DFT results

We ran a learned potential, on a structure that the potential relaxed and DFT didn't on Ir₂WO₆ (space group No. 150) and found that its volume by a learned potential, on a structure that it relaxed and DFT didn't is 10.56 Å³ per atom, its formation energy by a learned potential, on a structure that it relaxed and DFT didn't is -1.338 eV per atom and its energy above rivals by a learned potential, on a structure that it relaxed and DFT didn't is 87 meV per atom.

When MgPt₂Sn₂ (space group No. 164) is calculated with a learned potential, on a structure that the potential relaxed and DFT didn't, the volume by a learned potential, on a structure that it relaxed and DFT didn't is 19.35 Å³ per atom, the formation energy by a learned potential, on a structure that it relaxed and DFT didn't is -0.584 eV per atom and the energy above rivals by a learned potential, on a structure that it relaxed and DFT didn't is 62 meV per atom.

We ran a learned potential, on a structure that the potential relaxed and DFT didn't on Ho2BeAl2B7 (space group Amm2) and found that its volume by a learned potential, on a structure that it relaxed and DFT didn't is 10.34 Å³ per atom, its formation energy by a learned potential, on a structure that it relaxed and DFT didn't is -0.468 eV per atom and its energy above rivals by a learned potential, on a structure that it relaxed and DFT didn't is 37 meV per atom.

We ran a learned potential, on a structure that the potential relaxed and DFT didn't on Sc3CS2 (space group R-3m) and found that its volume by a learned potential, on a structure that it relaxed and DFT didn't is 15.92 Å³ per atom, its formation energy by a learned potential, on a structure that it relaxed and DFT didn't is -1.718 eV per atom and its energy above rivals by a learned potential, on a structure that it relaxed and DFT didn't is 51 meV per atom.

We ran a learned potential, on a structure that the potential relaxed and DFT didn't on Bi₂Hg₃TaF₁₂ (space group No. 2) and found that its volume by a learned potential, on a structure that it relaxed and DFT didn't is 17.44 Å³ per atom, its formation energy by a learned potential, on a structure that it relaxed and DFT didn't is -2.275 eV per atom and its energy above rivals by a learned potential, on a structure that it relaxed and DFT didn't is 62 meV per atom.

We ran a learned potential, on a structure that the potential relaxed and DFT didn't on Co2BeGa (space group P4/mmm) and found that its volume by a learned potential, on a structure that it relaxed and DFT didn't is 10.23 Å³ per atom, its formation energy by a learned potential, on a structure that it relaxed and DFT didn't is -0.297 eV per atom and its energy above rivals by a learned potential, on a structure that it relaxed and DFT didn't is 10 meV per atom.

When Y₄C₅ (space group No. 55) is calculated with a learned potential, on a structure that the potential relaxed and DFT didn't, the volume by a learned potential, on a structure that it relaxed and DFT didn't is 15.78 Å³ per atom, the formation energy by a learned potential, on a structure that it relaxed and DFT didn't is -0.476 eV per atom and the energy above rivals by a learned potential, on a structure that it relaxed and DFT didn't is 0.0 meV per atom.

We ran a learned potential, on a structure that the potential relaxed and DFT didn't on CdIn₂As₂Se₂S₂ (space group No. 166) and found that its volume by a learned potential, on a structure that it relaxed and DFT didn't is 24.91 Å³ per atom, its formation energy by a learned potential, on a structure that it relaxed and DFT didn't is -0.509 eV per atom and its energy above rivals by a learned potential, on a structure that it relaxed and DFT didn't is 83 meV per atom.

We ran a learned potential, on a structure that the potential relaxed and DFT didn't on BaBi8O (space group P3m1) and found that its volume by a learned potential, on a structure that it relaxed and DFT didn't is 33.69 Å³ per atom, its formation energy by a learned potential, on a structure that it relaxed and DFT didn't is -0.469 eV per atom and its energy above rivals by a learned potential, on a structure that it relaxed and DFT didn't is 105 meV per atom.

We ran a learned potential, on a structure that the potential relaxed and DFT didn't on Ho₅In₃Al (space group No. 193) and found that its volume by a learned potential, on a structure that it relaxed and DFT didn't is 25.75 Å³ per atom, its formation energy by a learned potential, on a structure that it relaxed and DFT didn't is -0.485 eV per atom and its energy above rivals by a learned potential, on a structure that it relaxed and DFT didn't is 26 meV per atom.

When Bi₂OCl₂F₂ (space group No. 166) is calculated with a learned potential, on a structure that the potential relaxed and DFT didn't, the volume by a learned potential, on a structure that it relaxed and DFT didn't is 21.22 Å³ per atom, the formation energy by a learned potential, on a structure that it relaxed and DFT didn't is -1.453 eV per atom and the energy above rivals by a learned potential, on a structure that it relaxed and DFT didn't is 201 meV per atom.

We ran a learned potential, on a structure that the potential relaxed and DFT didn't on La4As3 (space group I4/mmm) and found that its volume by a learned potential, on a structure that it relaxed and DFT didn't is 28.83 Å³ per atom, its formation energy by a learned potential, on a structure that it relaxed and DFT didn't is -1.474 eV per atom and its energy above rivals by a learned potential, on a structure that it relaxed and DFT didn't is 34 meV per atom.

When LiRuAlSi (space group F-43m) is calculated with a learned potential, on a structure that the potential relaxed and DFT didn't, the volume by a learned potential, on a structure that it relaxed and DFT didn't is 12.66 Å³ per atom, the formation energy by a learned potential, on a structure that it relaxed and DFT didn't is -0.409 eV per atom and the energy above rivals by a learned potential, on a structure that it relaxed and DFT didn't is 148 meV per atom.

When W₂IrC (space group No. 166) is calculated with a learned potential, on a structure that the potential relaxed and DFT didn't, the volume by a learned potential, on a structure that it relaxed and DFT didn't is 12.93 Å³ per atom, the formation energy by a learned potential, on a structure that it relaxed and DFT didn't is 0.067 eV per atom and the energy above rivals by a learned potential, on a structure that it relaxed and DFT didn't is 319 meV per atom.

When Au15Si4 (space group I-43d) is calculated with a learned potential, on a structure that the potential relaxed and DFT didn't, the volume by a learned potential, on a structure that it relaxed and DFT didn't is 16.56 Å³ per atom, the formation energy by a learned potential, on a structure that it relaxed and DFT didn't is 0.160 eV per atom and the energy above rivals by a learned potential, on a structure that it relaxed and DFT didn't is 160 meV per atom.

When CsNiPb4 (space group I4/mcm) is calculated with a learned potential, on a structure that the potential relaxed and DFT didn't, the volume by a learned potential, on a structure that it relaxed and DFT didn't is 32.14 Å³ per atom, the formation energy by a learned potential, on a structure that it relaxed and DFT didn't is -0.083 eV per atom and the energy above rivals by a learned potential, on a structure that it relaxed and DFT didn't is 45 meV per atom.